Calculated properties

crystal, symmetry, case, functional, N height above the topmost atom of the film [Å], shortest N–Si adsorbate–substrate distance [Å], shortest N–Ni adsorbate–substrate distance [Å]
nickel monosilicide, Pnma, "isolated 3 nm thick (010) slab, 18 atomic planes, ordered array of 3.5 N adatoms per nm² on the upper surface", r2SCAN, 0.41, 1.73, 2.06